DFT results

KNa3Pa4O12 [Im-3] by r²SCAN → m*_DOS (electrons) 4.2 m_e, conduction band effective density of states N_c at 300 K 2.2e+20 cm⁻³, energy separation to the next conduction band 0.15 eV, hole eff. mass 1.5 m_e, hole density-of-states effective mass 3.5 m_e, valence-band effective DOS at 300 K 1.6e+20 cm⁻³
CsMgNiCl6 [C2] by r2SCAN+U+rVV10 shifted to the HSE06 gap → calculated energy difference ΔE (absorption onset minus band gap) 0.01 eV, photon energy hν at the 10 per micron onset of direct absorption 1.77 eV, ideal PCE at 0.5 μm absorber thickness (direct transitions only) 29.5 %
Y6Zn5Al [Cmmm] by r²SCAN → Y–Zn nearest-neighbor distance 3.06 angstrom, Y–Al nearest-neighbor distance 3.11 angstrom
Ag2AuTe3 [Immm] by r²SCAN → ΔH_f -0.02 eV atom⁻¹
MgNi2O3 [P-3m1] by r2SCAN+U → pressure derivative of the band gap 8.5 meV/GPa, calculated derivative of the band gap with respect to ln V -1.68 eV, calculated direct-gap volume deformation potential a_V -1.73 eV, logarithmic volume derivative of the magnetic moment 0.06, bulk modulus under hydrostatic loading 196 GPa
SrCuZnF6 [C2] by r²SCAN → pressure derivative of the band gap -34.8 meV/GPa, calculated derivative of the band gap with respect to ln V 1.90 eV, calculated direct-gap volume deformation potential a_V 1.81 eV, logarithmic volume derivative of the magnetic moment 0.15, bulk modulus under hydrostatic loading 54.6 GPa
CaC2 [C2/m] by r2SCAN shifted to the HSE06 gap → photon energy hν at the 1 per micron onset of direct absorption 3.92 eV, calculated energy difference ΔE (absorption onset minus band gap) 1.24 eV, photon energy hν at the 10 per micron onset of direct absorption 4.38 eV, direct contribution to the absorption coefficient at 589 nm 0.00 per μm, ideal PCE at 0.5 μm absorber thickness (direct transitions only) 0.1 %
Sc3Ag2In [P4/mmm] by r²SCAN → Im ε_inter at ħω = 0.5 eV 47, Im ε_inter at ħω = 0.75 eV 17, Im ε_inter at ħω = 1 eV 20, Im ε_inter at ħω = 1.25 eV 20, Im ε_inter at ħω = 1.5 eV 17, Im ε_inter at ħω = 2 eV 13